Si self-diffusion along the Σ5 (310)[001] symmetric tilt grain boundary in diamond-cubic Si, charge 0 / DD-PBE0 (remark: not checked against measurements) / [001] diffusion activation energy, migration plus any defect formation 3.24 eV / [1-30] diffusion activation energy, migration plus any defect formation 3.04 eV
F diffusion along the coincidence interface of W(110) with N-terminated TiN(111), matched at 14:13 surface cells, rotated by 0.8°, TiN strained by 0.8% and -2.2% / DFT (PBEsol) (remark: the same calculation in r2SCAN missed its lab check; an idealized interface; metastable, as the host can rebuild around the defect) / [-111] diffusion activation energy, migration plus any defect formation 2.93 eV / [1-12] diffusion activation energy, migration plus any defect formation 2.93 eV / minimum activation energy over directions, referenced to bulk diffusion 1.89 eV / ΔQ + E$_{seg}$ for the direction of lowest activation energy, with ΔQ = Q$_{gb}$ − Q$_{bulk}$ -1.34 eV
O diffusion along the Σ5 (001) twist grain boundary in bcc W / DFT (PBEsol) (remark: the same calculation in r2SCAN missed its lab check) / [310] diffusion activation energy, migration plus any defect formation 1.01 eV / [-130] diffusion activation energy, migration plus any defect formation 1.01 eV / minimum activation energy over directions, referenced to bulk diffusion 0.81 eV / ΔQ + E$_{seg}$ for the direction of lowest activation energy, with ΔQ = Q$_{gb}$ − Q$_{bulk}$ -2.30 eV
Co diffusion along the Σ11 [1-10] symmetric tilt boundary with a (113) boundary plane in fcc Cu / DFT (PBEsol) (remark: the same calculation in r2SCAN missed its lab check) / [1-10] diffusion activation energy, migration plus any defect formation 1.64 eV / [33-2] diffusion activation energy, migration plus any defect formation 2.02 eV / minimum activation energy over directions, referenced to bulk diffusion -0.72 eV / ΔQ + E$_{seg}$ for the direction of lowest activation energy, with ΔQ = Q$_{gb}$ − Q$_{bulk}$ -0.70 eV
Re diffusion along the Σ11 [1-10] symmetric tilt boundary with a (113) boundary plane in fcc Rh / RPBE (remark: the same calculation in r2SCAN missed its lab check) / [1-10] diffusion activation energy, migration plus any defect formation 2.64 eV / [33-2] diffusion activation energy, migration plus any defect formation 3.65 eV
Mg diffusing along the Rh(111)/TiN(111) CSL interface (N termination), matched at 16:13 surface cells, rotated by 13.9°, TiN strained by -0.4% and -0.4% / DFT (r2SCAN) (remark: this method missed its lab check; an idealized interface) / [-101] diffusion activation energy, migration plus any defect formation 2.34 eV / [1-21] diffusion activation energy, migration plus any defect formation 2.34 eV / minimum activation energy over directions, referenced to bulk diffusion -1.25 eV / ΔQ + E$_{seg}$ for the direction of lowest activation energy, with ΔQ = Q$_{gb}$ − Q$_{bulk}$ -2.38 eV
boundary diffusion of Cl along the commensurate (coincidence) Rh(111)/3C-SiC(111) interface, Si termination, matched at 4:3 surface cells, rotated by 30°, SiC strained by 0.7% and 0.7% / RPBE (remark: the same calculation in r2SCAN missed its lab check; an idealized interface) / [-101] diffusion activation energy, migration plus any defect formation 2.35 eV / [1-21] diffusion activation energy, migration plus any defect formation 2.35 eV
Al migration in bulk Ru / RPBE (remark: the same calculation in r2SCAN missed its lab check) / Q (formation + migration) 4.43 eV
F diffusion along the coincidence interface of Rh(111) with N-terminated wurtzite AlN(000-1), matched at 4:3 surface cells, rotated by 30°, AlN strained by -0.1% and -0.1% / RPBE (remark: the same calculation in r2SCAN missed its lab check; an idealized interface) / [-101] diffusion activation energy, migration plus any defect formation 1.47 eV / [1-21] diffusion activation energy, migration plus any defect formation 1.47 eV / minimum activation energy over directions, referenced to bulk diffusion -0.85 eV / ΔQ + E$_{seg}$ for the direction of lowest activation energy, with ΔQ = Q$_{gb}$ − Q$_{bulk}$ -2.88 eV
H diffusion along the coincidence interface of Mo(110) with TiN(001), matched at 12:10 surface cells, rotated by 26.2°, TiN strained by -1.9% and -4.1% / DFT (PBEsol) (remark: the same calculation in r2SCAN missed its lab check; an idealized interface) / [-111] diffusion activation energy, migration plus any defect formation 0.59 eV / [1-12] diffusion activation energy, migration plus any defect formation 0.59 eV / minimum activation energy over directions, referenced to bulk diffusion 0.43 eV / ΔQ + E$_{seg}$ for the direction of lowest activation energy, with ΔQ = Q$_{gb}$ − Q$_{bulk}$ -0.60 eV
lattice diffusion of Ga in fcc Ir / DFT (PBEsol) (remark: the same calculation in r2SCAN missed its lab check) / Q (formation + migration) 4.29 eV
N diffusion along the Σ11 (332)[1-10] symmetric tilt grain boundary in bcc Mo / DFT (PBEsol) (remark: the same calculation in r2SCAN missed its lab check) / [1-10] diffusion activation energy, migration plus any defect formation 2.16 eV / [11-3] diffusion activation energy, migration plus any defect formation 1.49 eV / minimum activation energy over directions, referenced to bulk diffusion 0.70 eV / ΔQ + E$_{seg}$ for the direction of lowest activation energy, with ΔQ = Q$_{gb}$ − Q$_{bulk}$ -1.57 eV
O diffusion along the Σ3 (112)[1-10] symmetric tilt grain boundary in bcc Nb / RPBE (remark: the same calculation in r2SCAN missed its lab check) / [1-10] diffusion activation energy, migration plus any defect formation 1.33 eV / [11-1] diffusion activation energy, migration plus any defect formation 1.31 eV / minimum activation energy over directions, referenced to bulk diffusion 0.39 eV / ΔQ + E$_{seg}$ for the direction of lowest activation energy, with ΔQ = Q$_{gb}$ − Q$_{bulk}$ 0.15 eV
C diffusion along the coherent interface of Rh(111) with Ru(0001), matched at 1:1 surface cells, rotated by 0°, Ru strained by -0.6% and -0.6% / DFT (PBEsol) (remark: the same calculation in r2SCAN missed its lab check; an idealized interface) / [-101] diffusion activation energy, migration plus any defect formation 1.76 eV / [1-21] diffusion activation energy, migration plus any defect formation 1.76 eV / minimum activation energy over directions, referenced to bulk diffusion -0.06 eV / ΔQ + E$_{seg}$ for the direction of lowest activation energy, with ΔQ = Q$_{gb}$ − Q$_{bulk}$ -0.11 eV
Al diffusion along the coincidence interface of Cu(001) with TiN(001), matched at 13:9 surface cells, rotated by 33.7°, TiN strained by 1.5% and 1.5% / DFT (PBEsol) (remark: the same calculation in r2SCAN missed its lab check; an idealized interface) / [110] diffusion activation energy, migration plus any defect formation 1.37 eV / [-110] diffusion activation energy, migration plus any defect formation 1.37 eV / minimum activation energy over directions, referenced to bulk diffusion -0.62 eV / ΔQ + E$_{seg}$ for the direction of lowest activation energy, with ΔQ = Q$_{gb}$ − Q$_{bulk}$ -0.83 eV
S diffusion along the coherent interface of Cu(111) with two sheets of h-BN, matched at 1:1 surface cells, rotated by 0°, BN strained by 0.7% and 0.7% / RPBE+D4 (remark: the same calculation in r2SCAN missed its lab check; an idealized interface) / [-101] diffusion activation energy, migration plus any defect formation 1.41 eV / [1-21] diffusion activation energy, migration plus any defect formation 1.41 eV / minimum activation energy over directions, referenced to bulk diffusion -0.65 eV / ΔQ + E$_{seg}$ for the direction of lowest activation energy, with ΔQ = Q$_{gb}$ − Q$_{bulk}$ -2.13 eV
GB diffusion of C in the Σ5 (210)[001] symmetric tilt GB of fcc Ag / DFT (r2SCAN) (remark: this method missed its lab check) / [001] diffusion activation energy, migration plus any defect formation 0.31 eV / [1-20] diffusion activation energy, migration plus any defect formation 0.41 eV / minimum activation energy over directions, referenced to bulk diffusion -0.53 eV / ΔQ + E$_{seg}$ for the direction of lowest activation energy, with ΔQ = Q$_{gb}$ − Q$_{bulk}$ -0.87 eV
interphase-boundary diffusion of H along coincidence-matched Mo(110)/β-Si$_{3}$N$_{4}$(0001), matched at 15:2 surface cells, rotated by 19.5°, Si3N4 strained by 3.6% and 1.5% / DFT (PBEsol) (remark: the same calculation in r2SCAN missed its lab check; an idealized interface) / [-111] diffusion activation energy, migration plus any defect formation 1.11 eV / [1-12] diffusion activation energy, migration plus any defect formation 0.83 eV / minimum activation energy over directions, referenced to bulk diffusion 0.66 eV / ΔQ + E$_{seg}$ for the direction of lowest activation energy, with ΔQ = Q$_{gb}$ − Q$_{bulk}$ -0.38 eV
interphase-boundary diffusion of F along coincidence-matched Cu(111)/β-Si$_{3}$N$_{4}$(0001), matched at 9:1 surface cells, rotated by 0°, Si3N4 strained by -0.3% and -0.3% / DFT (r2SCAN) (remark: this method missed its lab check; an idealized interface) / [-101] diffusion activation energy, migration plus any defect formation 2.38 eV / [1-21] diffusion activation energy, migration plus any defect formation 2.38 eV / minimum activation energy over directions, referenced to bulk diffusion 1.27 eV / ΔQ + E$_{seg}$ for the direction of lowest activation energy, with ΔQ = Q$_{gb}$ − Q$_{bulk}$ -1.24 eV
Th diffusion along the coincidence interface of Ir(111) with N-terminated WC-type TaN(0001), matched at 16:13 surface cells, rotated by 13.9°, TaN strained by 2.7% and 2.7% / DFT (r2SCAN) (remark: this method missed its lab check; an idealized interface; may depend on the cell's width) / [-101] diffusion activation energy, migration plus any defect formation 4.08 eV / minimum activation energy over directions, referenced to bulk diffusion 1.08 eV / ΔQ + E$_{seg}$ for the direction of lowest activation energy, with ΔQ = Q$_{gb}$ − Q$_{bulk}$ -4.68 eV
Al diffusion along the coincidence interface of Ru(0001) with Ta-terminated WC-type TaN(0001), matched at 16:13 surface cells, rotated by 13.9°, TaN strained by 2.2% and 2.2% / DFT (r2SCAN) (remark: this method missed its lab check; an idealized interface) / [2-1-10] diffusion activation energy, migration plus any defect formation 3.60 eV / [01-10] diffusion activation energy, migration plus any defect formation 3.60 eV / minimum activation energy over directions, referenced to bulk diffusion -1.16 eV / ΔQ + E$_{seg}$ for the direction of lowest activation energy, with ΔQ = Q$_{gb}$ − Q$_{bulk}$ -1.48 eV
Cl diffusion along the coincidence interface of Ir(111) with two sheets of graphene, matched at 13:16 surface cells, rotated by 13.9°, graphene strained by -0.5% and -0.5% / RPBE+D4 (remark: the same calculation in r2SCAN missed its lab check; an idealized interface; its electronic state is unsure; its dispersion energy is unsure) / [-101] diffusion activation energy, migration plus any defect formation 0.59 eV / [1-21] diffusion activation energy, migration plus any defect formation 0.59 eV / minimum activation energy over directions, referenced to bulk diffusion -3.60 eV / ΔQ + E$_{seg}$ for the direction of lowest activation energy, with ΔQ = Q$_{gb}$ − Q$_{bulk}$ -8.08 eV
N diffusion along the coincidence interface of Ru(0001) with Ti(0001), matched at 16:13 surface cells, rotated by 13.9°, Ti strained by 2.2% and 2.2% / RPBE (remark: the same calculation in r2SCAN missed its lab check; an idealized interface; the defect probably lies lower away from the interface) / [2-1-10] diffusion activation energy, migration plus any defect formation 0.42 eV / [01-10] diffusion activation energy, migration plus any defect formation 0.42 eV / minimum activation energy over directions, referenced to bulk diffusion -0.46 eV / ΔQ + E$_{seg}$ for the direction of lowest activation energy, with ΔQ = Q$_{gb}$ − Q$_{bulk}$ -4.04 eV
Si diffusion along the coincidence interface of Ru(0001) with N-terminated TiN(111), matched at 16:13 surface cells, rotated by 13.9°, TiN strained by 0.3% and 0.3% / DFT (PBEsol) (remark: the same calculation in r2SCAN missed its lab check; an idealized interface) / [2-1-10] diffusion activation energy, migration plus any defect formation 3.51 eV / [01-10] diffusion activation energy, migration plus any defect formation 3.51 eV / minimum activation energy over directions, referenced to bulk diffusion -1.11 eV / ΔQ + E$_{seg}$ for the direction of lowest activation energy, with ΔQ = Q$_{gb}$ − Q$_{bulk}$ -1.73 eV